DD-r2SCAN gives antisite N on the Si sublattice in β-Si3N4 (total magnetization (μB): 1 for q = +2, 0 for q = +1) (remark: a lower electronic state was found; one vibration describes it poorly; from an extrapolated curve; such barriers missed their lab check, and real ones can be far lower) a Marcus barrier for hole capture in charge state +1 of 0.09 eV. r²SCAN predicts that B at an interstitial site in m-HfO2 (total magnetization (μB): 0 for q = -1, 1 for q = -2) (remark: one charge is never the lowest (negative U); the host also self-traps holes; from an extrapolated curve; such barriers missed their lab check, and real ones can be far lower) has a Marcus barrier for hole capture in charge state -2 of 1.45 eV.